Computed values

formula	symmetry	system	functional	remark	substitution energy [eV]
MgHg3ZnTe5	No. 8	Se dopant on a Te site (Se_Te) (site 3 of 5), on 1 of 15 sublattice sites	SOGGA	doubtful: it includes the strain energy of another functional's geometry	-0.1
hexagonal graphite (C)	-	Be substitutional (Be_C) (site 1 of 2), on 1 of 48 sublattice sites	r²SCAN+rVV10	doubtful: the cell's symmetry or starting geometry may have kept it from a lower structure	5.4
CaAu10Ag2	No. 2	Li dopant on an Ag site (Li_Ag), on 1 of 4 sublattice sites	PBEsol	-	-1.1
Ti3AlC	No. 166	Br dopant on a C site (Br_C), on 1 of 7 sublattice sites	LDA	doubtful: it includes the strain energy of another functional's geometry	4.4